formula	symmetry	case	theory	result
AlCoTi(100) surface	No. 107	5.6 Å thick film	HISS	near-Fermi-level density of states (DOS, window half-width ≈ 0.2 eV) 0.344 states/eV per atom; spin polarization P close to the Fermi level 31.94 %; largest single-site spin moment (m_max) 1.795 μ_B
NbAgCs2Se4	No. 70	Ti on the Nb site, 1 out of 4	DFT (PBEsol)	largest single-site spin moment (m_max) 0.088 μ_B
SnHgAg2S2Se2	No. 42	-	DFT (PBEsol)	K_0 57 GPa
CuSrAs	No. 187	-	MS-B86bl	near-Fermi-level density of states (DOS, window half-width ≈ 0.4 eV) 0.230 states/eV per atom
MoTi3Si4(010) surface	No. 36	9.9 Å thick film	HSE06 hybrid DFT	work function Φ 4.25 eV
CuPdPtHf(100) surface	No. 119	9.9 Å thick film	DFT (PBEsol)	calculated E_gap 0.00 eV
Ga3N2P(11-20) surface	No. 156	5.1 Å thick film	r2SCAN+D3(BJ)-ATM	electron affinity 4.26 eV
half-Heusler RhMnSb(110) surface	-	6.4 Å thick film	HSE06 hybrid DFT	total magnetic moment per atom 1.56 μ_B/atom